PBEsol+DMFT at 600 K with a fixed double counting, paramagnetic run on Ti8C3N (space group P6_3mc) finished: paramagnet's gap by DMFT = 0.0 eV, mass enhancement by DMFT = 1.17, electronic heat capacity coefficient γ by DMFT, per formula unit = 23.0 mJ/(mol K²), largest instantaneous local moment along one axis by DMFT = 1.58 μB, paramagnet's largest lasting local moment along one axis by DMFT = 0.10 μB